r2SCAN gives Al4Ca2NiSi2 in I4/mmm an optical reflectivity R at 450 nm of 51 %, an optical reflectivity R at 550 nm of 49 %, an optical reflectivity R at 633 nm of 48 % and an optical reflectivity R at 650 nm of 48 %.
r2SCAN gives Mg4Pt2InSi in P-6m2 an optical reflectivity R at 450 nm of 46 %, an optical reflectivity R at 550 nm of 51 %, an optical reflectivity R at 633 nm of 59 % and an optical reflectivity R at 650 nm of 59 %.